crystal  theory  activation barrier with respect to the separately adsorbed reactants [eV]
CCHCHCHCCHCH2CO + O → CCHCHCHCCCH2CO + OH reaction with all species adsorbed on Rh(211)  RPBE//rev-vdW-DF2  1.49